transition-state theory on r²SCAN+rVV10 (no better than guessing on published processes) run on clean copper (111) versus OH-terminated amorphous HfO2 (6.7 OH/nm²), initial uptake of MoO2Cl2 after the inhibitor butylphosphonic acid (100 Pa; a full layer wherever it stays), partial pressure of the precursor: 10 Pa (remark: this method missed its lab check on sticking probabilities; first steps on ideal surfaces, not a film's selectivity; one patch of a glass that a learned potential made; the limits are for a further step that takes 1 s or no time; this approach missed its lab check on selectivity; uptake on Cu(111) is rough; uptake on HfO2 is rough) finished: lower limit of log_10[R_uptake(Cu(111))/R_uptake(HfO2)] at 250 °C = -9.4, lower limit of log_10[R_uptake(Cu(111))/R_uptake(HfO2)] at 400 °C = -10.0, lower limit of log_10[R_uptake(Cu(111))/R_uptake(HfO2)] at 550 °C = -10.4, upper limit of the log10 uptake-rate ratio Cu(111)/HfO2 at 250 °C = -6.4, upper limit of the log10 uptake-rate ratio Cu(111)/HfO2 at 400 °C = -4.7, upper limit of the log10 uptake-rate ratio Cu(111)/HfO2 at 550 °C = -3.7